DFT results

Crystal, Case, Method, Remark, (+1/-1) charge transition level above the VBM of Al0.25Ga0.75N [eV]
interstitial H near the interface of Si3N4 on the polar faces of Al0.25Ga0.75N, "1.2 Å into the Al0.25Ga0.75N from interface 1, the metal face, (0001), of Al0.25Ga0.75N against Si3N4, bonded to 1 N at charge +1, bonded to 2 Al + 1 Ga at charge -1", DFT (r2SCAN), one site in one model; its depth differs with its charge; the same calculation in HSE06 missed its lab check, 2.42